Simulation summary

With DFT-r2SCAN, we obtain for Ba3GeO (space group Pnma) a density ρ of 5.36 g/cm3, an energy relative to the most stable decomposition products of -29 meV per atom and a cohesive energy (E_coh) of 4.08 eV/atom.
Calculations on Sr4O3 (space group R-3m) with r2SCAN+rVV10 yield a ΔHf of -2.51 eV/atom.
With r2SCAN, averaged at 300 K, over all directions, we obtain for hafnium carbodiimide (space group Pn-3m) a direction-averaged hole mass of 1.25 m_0.
With DFT-r2SCAN, we obtain for Dy2O2Se (space group P-3m1) (temperature: 300) a maximum directional lattice thermal conductivity at room temperature from the Boltzmann transport equation with r2SCAN of 17.53 W m-1 K-1, an isotopically pure average lattice thermal conductivity at room temperature (r2SCAN, BTE) of 15.99 W m-1 K-1, a r2SCAN BTE 4ph share of heat-carrying phonon scattering at room temperature of 6.0 %, a Λ50 at room temperature (phonon BTE, r2SCAN) of 45.4 nm, a lattice thermal conductivity along the a axis at room temperature from the Boltzmann transport equation with r2SCAN of 17.53 W m-1 K-1 and a κ_lat,b (300 K, BTE, r2SCAN) of 17.53 W m-1 K-1.
Calculations on scandium monosulfide (space group P63/mmc) with DFT-r2SCAN yield an elastic shear modulus of 65 GPa and an elastic modulus of 163 GPa.
With HSE06 with spin-orbit coupling, we obtain for Rb2ZrAs2 (space group Ibam) a minimum direct gap minus fundamental gap from HSE06 with spin-orbit coupling of 0.00 eV and a SOC-induced band gap narrowing (HSE06) of 0.00 eV.
Calculations on Sc2B2S (space group P-6m2) with DFT-r2SCAN yield a net spin moment of 0.00 μB/atom.
With DFT-r2SCAN, we obtain for Cu2ZnSiTeS3 (space group Cm) a net spin moment of 0.00 μB/atom.
Calculations on FeGa2N3 (space group I-4m2) with DFT-r2SCAN yield a bulk modulus B0 of 189 GPa.
With r2SCAN+rVV10, we obtain for Cs6Ta5ReOCl2F32(201) surface (space group P1) a surface energy of 0.19 J m-2.
With DFT-r2SCAN, we obtain for CuPt-ordered Ga2AsP(11-20) surface an ionization potential (IP) of 5.31 eV.
With DFT-r2SCAN, we obtain for ZrAg2(10-12) surface (space group P6/mmm) a surface energy of 1.47 J m-2.
Calculations on Cu2NiSiO4 (space group P2/m) with r2SCAN+U yield a bulk modulus B0 of 186 GPa.
With r2SCAN, with independent particles, we obtain for Hf3Cu4Si2 (space group P-62m) a film extinction coefficient at 193 nm of 2.15, a film n at 193 nm of 1.89 and a thickness for OD 3 at 193 nm of 49 nm.
With DD-RSH-CAM, we obtain for 2H-aluminum phosphide an offset of the lowest direct gap above the band gap calculated with DD-RSH-CAM of 0.55 eV.
Calculations on Hg2ZnTe3 (space group I-4m2) with Meep, on r2SCAN with the gap of HSE06 yield a wire grid polarizer contrast ratio at 248 nm of 40.7 dB and a wire-grid transmission for the passed polarisation at 248 nm of 42 %.
With DFT-HSE06, we obtain for Bi2Si2O7 (space group Fd-3m) a ΔHf of -1.81 eV/atom.
Calculations on LiTa8Mo4N16 (space group P4/mmm) (wavelength: 633, thickness: 10) with r2SCAN, for the best-conducting or the mean polarisation (remark: above a zero of ε1 at 2.52 eV that is too damped to count) yield a lowest plasmon excitation energy (polarization-averaged or polarized along the best-conducting direction) of 15.59 eV.
With DFT-HSE06, we obtain for Na4TeO5 (space group P-1) a calculated band-gap energy of 4.02 eV.
With DFT-r2SCAN, we obtain for Cu3Se4 (space group Amm2) a ΔHf of -0.10 eV/atom.
With DFT-r2SCAN, we obtain for sodium iodide (space group P63/mmc) a static dielectric constant of 5.0. Experimentally, NaI (NaCl structure, Fm-3m) has a static permittivity of 7.28 (288 K, at 1 MHz).
Calculations on Mo2Te3Se (space group P63/mmc) (temperature: 900, bands: hse06, carriers: electrons, doping: 19) with strained cells' stresses (r2SCAN+rVV10) yield a longitudinal modulus M passed to AMSET of 80 GPa.
Calculations on orthorhombic GeS (space group Pnma) with r2SCAN+rVV10 yield a maximum directional lattice thermal conductivity at room temperature from the Boltzmann transport equation with r2SCAN of 11.04 W m-1 K-1.
With DFT-r2SCAN, we obtain for MgHgCd2S4(114) surface (space group I-42m) a surface energy of 0.58 J m-2.
Calculations on La2CuThO6 (space group P4/mmm) with DFT-r2SCAN yield an elastic shear modulus of 74 GPa and an elastic modulus of 192 GPa.
Calculations on Al4Ti3SnTa2Nb2O24 (space group Pm) (gap: G0W0, wavelength: 193, period: 100, width: 30, height: 150) with Meep, on r2SCAN with the gap of G0W0 from r2SCAN yield a wire grid polarizer contrast ratio at 193 nm of 38.7 dB and a wire-grid transmission for the passed polarisation at 193 nm of 26 %.
Calculations on Cd2(CN2)S (space group P-4m2) (wavelength: 389, thickness: 2000, diameter: 50, bias: 3, gap: HSE06, bands: semilocal) with HSE06, with r2SCAN's spin-orbit correction yield a calculated bandgap of the photodiode absorber of 2.65 eV.
With Boltzmann equation in r2SCAN, with Li's mass set to 23, we obtain for Li2WN2 (space group P63/mmc) (temperature: 300, mass of: Li, mass: 23.0) a coherence fraction κC/(κP + κC) at room temperature from r2SCAN BTE calculations with one element's mass modified of 0.25 %, a relative weight of four-phonon processes in the scattering of heat-conducting phonons at room temperature after changing the mass of one atomic species (r2SCAN Boltzmann transport) of 6.7 %, a κ-weighted median phonon MFP at room temperature with mass substitution on one element (Boltzmann transport, r2SCAN meta-GGA) of 89.2 nm, a BTE-calculated LTC along the a axis at room temperature using r2SCAN with one element assigned a different mass of 71.79 W m-1 K-1, a b-axis lattice thermal conductivity at room temperature (BTE, r2SCAN) with the atomic mass of one element changed of 71.79 W m-1 K-1 and a κL along c at room temperature (r2SCAN BTE, mass of one atomic species changed) of 14.27 W m-1 K-1.
Calculations on Ge3Te4 (space group R-3m) with DFT-r2SCAN yield a room-temperature resistivity of 68.5 μΩ-cm.
Calculations on Ti6MnFe14Si7 (space group R-3) with DFT-r2SCAN yield a maximum local magnetic moment of 3.07 μ_B, a magnitude of the spin polarisation of the Fermi-level density of states of 93 % and an energy of the lowest non-ferromagnetic order relative to the ferromagnetic state of 45 meV per magnetic atom.
Calculations on Na4Ni2Si23 (space group P42/mmc) with DFT-HSE06 yield a net spin moment of 0.00 μB/atom.
With r2SCANh, we obtain for CaMg2P2 (space group P-3m1) a net spin moment of 0.00 μB/atom.